optB88-vdW gives substitutional Re on the Pt site in Pt₂Si₃ (P6₃/mmc, hexagonal) (x_Re = 25%) a near-Fermi-level density of states (DOS, window half-width ≈ 0.4 eV) of 0.389 states/eV per atom.